| Formula | Space group | Case | Method | Result |
|---|---|---|---|---|
| ScAlN2 | P4/mmm | +1.6% biaxial strain in the (110) plane, other dimensions held | PBEsol | nearest-neighbor distance averaged over all atoms 2.147 Å; shortest Sc–X distance (X in the first shell) 2.147 Å; maximum distance from Sc to its first-shell neighbors 2.192 Å |
| W2Mo2Ge3Si5 | Amm2 | - | r²SCAN | formation energy -0.21 eV/atom |
| TiZrO4 | R-3m | at 3 GPa | SevenNet-0 (machine-learned potential) | volume per atom 10.3 Å³ per atom |
| IrPdSi2 | P21/m | - | PBEsol | formation energy -0.72 eV/atom |
| ZnBi2O6 | P42/mnm | - | SevenNet-l3i5 (machine-learned potential) | formation energy -0.92 eV/atom |
| MgZnGa4O8 | F-43m | - | SevenNet-l3i5 (machine-learned potential) | GH 70.66 GPa; Hill-averaged Young's modulus 185.4 GPa; elastic constant C11 221.5 GPa; elastic constant C12 135.6 GPa; elastic constant C44 98.62 GPa; Poisson's ratio (Voigt–Reuss–Hill average) 0.312 |
| Mg5ZnO6 | P31m | at 15 GPa | HSE06@PBE | calculated band-gap energy 4.45 eV |
| Li3Fe3OF7 | Cc | - | PBE+U | formation energy -2.66 eV/atom |